Crystal; Space group; System; Functional; Co–O nearest-neighbour bond length for charge +3 [Å]; Co off-site displacement, q = +3 [Å]; Co–O nearest-neighbour bond length for charge +1 [Å]; Co off-site displacement, q = +1 [Å]; Co–O nearest-neighbour bond length for charge 0 [Å]; Co off-site displacement, q = 0 [Å]
ordered Hf0.5Zr0.5O2; No. 65; Co_Hf defect; DD-RSH-CAM; 1.79; 0.55; 1.97; 0.00; 1.99; 0.11